Ga5P3As2 [R3m], -4.5% uniaxial strain along [1-100] | vdW-DF2 | CBM effective mass: 0.17 m_e
BaAl2ZrO6 [P21/m], at 1.5 GPa | DFT (PBEsol) | CBM effective mass: 0.65 m_e